Simulation summary

When HfTiZr$_{2}$O$_{8}$ (hafnium titanium zirconium oxide) (C222, No. 21) is calculated with AM05, the formation energy per atom is -3.46 eV/atom.
When NaBiHf$_{2}$O$_{6}$ (sodium bismuth hafnium oxide) (P4mm, No. 99) is calculated with r2SCAN, the formation energy per atom is -2.91 eV/atom.
We ran PET-OMAD-S (machine-learned potential) on Ti$_{2}$CdSi (titanium cadmium silicide) (I4/mmm, No. 139) and found that its formation energy per atom is -0.32 eV/atom.
When NbCo$_{2}$NiSi$_{2}$ (niobium cobalt nickel silicide) (Pmn2$_{1}$, No. 31) is calculated with PBE, the formation energy per atom is -0.53 eV/atom.
We ran SevenNet-l3i5 (machine-learned potential) on ordered Hf$_{0.5}$Zr$_{0.5}$O$_{2}$ (P4/mmm, No. 123) and found that its formation energy per atom is -3.37 eV/atom.
When ordered Ta$_{0.5}$Nb$_{0.5}$P (P-6, No. 174) is calculated with PET-OMat-S (machine-learned potential), the formation energy per atom is -0.39 eV/atom.
We ran r2SCAN on In$_{3}$AsSb$_{2}$ (Imm2, No. 44) (remark: doubtful: it includes the strain energy of another functional's geometry) and found that its formation energy per atom is -0.28 eV/atom.
We ran revPBE on SiO2 (I41/amd) and found that its formation energy per atom is -2.36 eV/atom. Measurements on SiO2 (quartz, P3121) find a formation enthalpy of -217.5 kcal/mol, or -3.144 eV/atom (298 K).
When KLaSi$_{4}$ (potassium lanthanum silicide) (Pmmm, No. 47) is calculated with PBE (remark: doubtful: it includes the strain energy of another functional's geometry), the formation energy per atom is -0.22 eV/atom.
When W$_{3}$Mn$_{3}$Pt$_{2}$ intermetallic (P-6m2, No. 187) is calculated with PBEsol, the formation energy per atom is -0.05 eV/atom.
We ran MACE-MPA-0 (machine-learned potential) on SnZn3O4 (P3m1) and found that its formation energy per atom is -1.41 eV/atom.
We ran PBE+D3(BJ) on ordered Ga$_{0.5}$Al$_{0.5}$P (P-4m2, No. 115) and found that its formation energy per atom is -0.49 eV/atom.
When Al2 Ga1 In1 Sb4 (P1) (P1 ordered phase, 50% dissimilar pairs) is calculated with PBEsol, the formation energy per atom is -0.09 eV/atom.
When magnesium germanium phosphide (MgGeP$_{2}$) (Pna2$_{1}$, No. 33) is calculated with SevenNet-l3i5 (machine-learned potential), the formation energy per atom is -0.33 eV/atom.
When BaMo$_{2}$As$_{2}$ (barium molybdenum arsenide) (I4/mmm, No. 139) is calculated with SevenNet-l3i5 (machine-learned potential), the formation energy per atom is -0.55 eV/atom.
We ran LDA on Ge$_{2}$ScGaTe$_{5}$ (P3m1, No. 156) and found that its formation energy per atom is -0.42 eV/atom.
When Ho$_{2}$MnSi$_{3}$ (holmium manganese silicide) (P6/mmm, No. 191) is calculated with PBE, the formation energy per atom is -0.61 eV/atom.
When mercuric sulfate (HgSO$_{4}$) (Pmn2$_{1}$, No. 31) is calculated with SevenNet-0 (machine-learned potential), the formation energy per atom is -1.05 eV/atom. Experimentally, HgSO4 (Pmn21) has a formation enthalpy of -166.6 kcal/mol (291 K).
When ZrTa$_{2}$C$_{3}$ (zirconium tantalum carbide) (P2/m, No. 10) is calculated with PBE (remark: doubtful: it includes the strain energy of another functional's geometry), the formation energy per atom is -0.79 eV/atom.
We ran PET-MAD-S 1.6 (machine-learned potential) on In4PSb3 (Pmm2) and found that its formation energy per atom is -0.24 eV/atom.
When Li$_{2}$GaAlGe$_{2}$ (lithium gallium aluminum germanide) (Ima2, No. 46) is calculated with r2SCAN (remark: doubtful: it includes the strain energy of another functional's geometry), the formation energy per atom is -0.33 eV/atom.
We ran PBEsol on HfSi$_{5}$C$_{5}$Sn (P3m1, No. 156) and found that its formation energy per atom is 0.12 eV/atom.
We ran PBE on Er$_{4}$MnS$_{7}$ (erbium manganese sulfide) (Cm, No. 8) and found that its formation energy per atom is -2.08 eV/atom.
We ran LDA on InGa$_{2}$N$_{3}$ (indium gallium nitride) (P3m1, No. 156) and found that its formation energy per atom is -0.54 eV/atom.
We ran PBE on Au$_{5}$Ag$_{3}$Sn$_{8}$ intermetallic (P-3m1, No. 164) and found that its formation energy per atom is -0.09 eV/atom.
When CaPdF$_{6}$ (calcium palladium fluoride) (R-3, No. 148) is calculated with PET-MAD-S 1.6 (machine-learned potential) (remark: doubtful: it relaxed to a cell whose proportions differ from the given one's by over 8%), the formation energy per atom is -2.53 eV/atom.
We ran PBEsol on AuCuSn$_{2}$ intermetallic (P-3m1, No. 164) and found that its formation energy per atom is -0.16 eV/atom.
We ran rev-vdW-DF2 on CdSnBr$_{4}$ (cadmium tin bromide) (C2/m, No. 12) and found that its formation energy per atom is -1.03 eV/atom.
We ran PBE on ordered ZnS$_{0.75}$Se$_{0.25}$ (Pm, No. 6) and found that its formation energy per atom is -0.85 eV/atom.
When a two-dimensional crystal of ordered Cd$_{0.5}$Hg$_{0.5}$Br$_{2}$ is calculated with PBE+D3(BJ) (remark: doubtful: it includes the strain energy of another functional's geometry), the formation energy per atom is -0.79 eV/atom.
When GaAuPAs (Pm, No. 6) is calculated with PBE, the formation energy per atom is -0.06 eV/atom.
When lithium tantalate (LiTaO$_{3}$) (Pnma, No. 62) is calculated with r2SCAN, the formation energy per atom is -2.84 eV/atom. Experimentally, LiTaO3 (hexagonal, R3c) has a formation enthalpy of -1419.2 kJ/mol (298 K).